Computed values

La6C2BiSb (space group Fm-3m, No. 225) by WC → electronic density of states near the Fermi level (within about 0.4 eV) 0.759 states/eV per atom
Sc4As3S (space group Cmmm, No. 65), neutral S-on-As antisite defect (S_As) (site 1 of 2), cell size N_atoms = 32 by DFT-HSE06 → electronic density of states near the Fermi level (within about 0.4 eV) 0.239 states/eV per atom
Ga6PdPtBa2 (space group R-3m, No. 166), Hg incorporated on the Ga sublattice (Hg_Ga), sublattice concentration 1/18 by DFT-r2SCAN → electronic density of states near the Fermi level (within about 0.4 eV) 0.292 states/eV per atom
Al3BN2P2 (space group P3m1, No. 156) by DFT-PBEsol → electronic density of states near the Fermi level (within about 0.4 eV) 0.105 states/eV per atom
Pd3La2MgAs4 (space group P-4m2, No. 115), Ca incorporated on the Mg sublattice (Ca_Mg), sublattice concentration 1/4 by DFT-HSE06 → electronic density of states near the Fermi level (within about 0.4 eV) 0.263 states/eV per atom
GaAgPtMg (space group F-43m, No. 216) by DFT-r2SCAN (remark: doubtful) → electronic density of states near the Fermi level (within about 0.4 eV) 0.307 states/eV per atom
Rh3HfGe2 (space group P6_3/mmc, No. 194), Ta incorporated on the Hf sublattice (Ta_Hf), sublattice concentration 1/6 by DFT-PBEsol → electronic density of states near the Fermi level (within about 0.4 eV) 0.357 states/eV per atom
ZnAuLaAs2 (space group P3m1, No. 156) by DFT-HSE06 → electronic density of states near the Fermi level (within about 0.4 eV) 0.035 states/eV per atom
Ru2B3 (space group P6_3/mmc, No. 194) by MS-B86bl → electronic density of states near the Fermi level (within about 0.4 eV) 0.200 states/eV per atom
Zn4PdPt2 (space group I4/mmm, No. 139), Ag incorporated on the Zn sublattice (Ag_Zn), sublattice concentration 1/16 by DFT-HSE06 → electronic density of states near the Fermi level (within about 0.4 eV) 0.215 states/eV per atom
TiSnS2Se2 (space group Cm), As substituting for S (site 3 of 3), 1 in 12 by mBEEF → electronic density of states near the Fermi level (within about 0.4 eV) 0.275 states/eV per atom
L12 TiIr3 (space group Pm-3m), Pd substituting for Ir, 1 in 24 by r2SCAN-L → electronic density of states near the Fermi level (within about 0.4 eV) 0.729 states/eV per atom
α-Ta5Si3 (space group I4/mcm), Fe substituting for Ta (site 3 of 3), 10% Fe by r2SCAN+rVV10 → electronic density of states near the Fermi level (within about 0.4 eV) 0.365 states/eV per atom, spin polarization P close to the Fermi level 0.01 %, net μ_spin per cell 3.279 μ_B, highest spin moment of any atom 2.966 μ_B
SrAu2ZnSn (space group I-4m2), Co substituting for Zn, 1 in 5 by DFT-HSE06 → electronic density of states near the Fermi level (within about 0.4 eV) 0.371 states/eV per atom, spin polarization P close to the Fermi level 0.38 %, net μ_spin per cell 2.189 μ_B, highest spin moment of any atom 2.217 μ_B
Mo2TiSi2C5 (space group R3m, No. 160), W incorporated on the Ti sublattice (W_Ti), sublattice concentration 1/4 by BEEF-vdW → electronic density of states near the Fermi level (within about 0.4 eV) 0.368 states/eV per atom
In3Rh2Hf3 (space group P-62m, No. 189) by vdW-DF-cx → electronic density of states near the Fermi level (within about 0.4 eV) 0.485 states/eV per atom
Mo5W7 (space group Cmmm, No. 65) by v2-sregTM → electronic density of states near the Fermi level (within about 0.4 eV) 0.546 states/eV per atom
Cu5AuPt2 (space group I4/mmm, No. 139), Pd incorporated on the Cu sublattice (Pd_Cu) (next to 8 Cu and 4 Pt), sublattice concentration 1/20 by DFT (LDA) → electronic density of states near the Fermi level (within about 0.4 eV) 0.468 states/eV per atom
Sc16Zr2As6P9S3 (space group P1, No. 1), close dopant pair by vdW-DF-cx → electronic density of states near the Fermi level (within about 0.4 eV) 0.271 states/eV per atom
Zn4Pd5Zr (space group P4/mmm, No. 123), Al incorporated on the Zn sublattice (Al_Zn) (site 2 of 2), sublattice concentration 1/16 by DFT-PBEsol → electronic density of states near the Fermi level (within about 0.4 eV) 0.435 states/eV per atom
RhYGe (space group Pnma, No. 62) by DFT-r2SCAN → electronic density of states near the Fermi level (within about 0.4 eV) 0.476 states/eV per atom
D0c AlPt3, Ge incorporated on the Pt sublattice (Ge_Pt) (site 1 of 2), 16.7% Ge doping by TM → electronic density of states near the Fermi level (within about 0.4 eV) 0.451 states/eV per atom
MnB (space group I41/amd) by DFT-HSE06 → electronic density of states near the Fermi level (within about 0.4 eV) 0.251 states/eV per atom, spin polarization P close to the Fermi level -14.40 %, highest spin moment of any atom 2.787 μ_B
La6Al2O (space group Fm-3m) by OFR2 → electronic density of states near the Fermi level (within about 0.4 eV) 1.081 states/eV per atom
SnTi4N2O (space group P-6m2, No. 187), neutral Ti-site vacancy (V_Ti) (6-fold site), cell size N_atoms = 32 by DFT-r2SCAN → electronic density of states near the Fermi level (within about 0.4 eV) 0.518 states/eV per atom
La2RhPtP2 (space group P3m1) by DFT-HSE06 → electronic density of states near the Fermi level (within about 0.4 eV) 0.287 states/eV per atom
Al4Ga3ZnSr2 (space group P-4m2, No. 115), Hg incorporated on the Ga sublattice (Hg_Ga) (4-fold site), sublattice concentration 1/12 by TM → electronic density of states near the Fermi level (within about 0.4 eV) 0.268 states/eV per atom
Cu3Ca2Ge (space group P6_3/mmc, No. 194) by DFT (LDA) → electronic density of states near the Fermi level (within about 0.4 eV) 0.400 states/eV per atom
FeCo4 (space group P-6m2), Pd substituting for Co (site 1 of 5), 12.5% Pd by optPBE-vdW → electronic density of states near the Fermi level (within about 0.4 eV) 1.230 states/eV per atom, spin polarization P close to the Fermi level -33.75 %, net μ_spin per cell 16.09 μ_B, highest spin moment of any atom 2.532 μ_B
Hf5Ti2C7 (space group P-1), Ta substituting for Hf (site 3 of 3), 1 in 10 by DFT-PBEsol → electronic density of states near the Fermi level (within about 0.4 eV) 0.168 states/eV per atom
BaAgO2 (space group P4/mmm), neutral Ba vacancy, 32-atom cell by mBEEF → electronic density of states near the Fermi level (within about 0.4 eV) 0.335 states/eV per atom
Ti2NbZn (space group P4/mmm), neutral Zn-on-Ti antisite, 32-atom cell by HSE12s → electronic density of states near the Fermi level (within about 0.4 eV) 0.755 states/eV per atom